1. fluorinated m-HfO<sub>2</sub>(-111) at a coverage of 18.3 F atoms nm⁻², Hf atom (in HfI3; bonded to 3 I, and to 3 F of the surface) of reacted HfI4 (split into HfI3 (on F) and I (on Hf)), coverage 0.76 per nm²: HSE06 ΔSCF on r2SCAN+rVV10 geometries (remark: its lab check passed, but had no case like this; the surface is metastable, as it has a lower form; its calibration, in a metal, may not carry over; other products may be lower; less sure for a transition metal in a compound) BE(Hf 4f7/2) relative to E<sub>vac</sub> of the surface prior to adsorption (single-line experimental calibration) 23.17 eV